Simulation summary

wurtzite Ga0.75Sc0.25N with O on 12.5% of the anion sites and compensating vacancies on 4.17% of the cation sites, stress-free, one quasi-random Ga34Sc12N42O6 cell, single domain; PBEsol (remark: not checked against measurements); e33 1.44 C/m2; e31 -0.40 C/m2; e15 -0.23 C/m2; e31,f -1.04 C/m2
Sb-doped wurtzite AlN with Sb on 33.3% of cation sites, stress-free, one quasi-random Al32Sb16N48 cell, single domain; PBEsol (remark: not checked against measurements; the gap is narrow, which makes responses unsure; functionals disagree widely); e33 1.18 C/m2